First-principles data

MgBeSe2 [I-42d] | r2SCAN | density: 3.73 g/cm³ | energy above competing phases: 43 meV/atom | cohesive energy: 3.81 eV/atom
AgCuZnSnTe4 [I-4] | r2SCAN+rVV10 | density: 6.03 g/cm³ | energy above competing phases: 26 meV/atom | cohesive energy: 3.04 eV/atom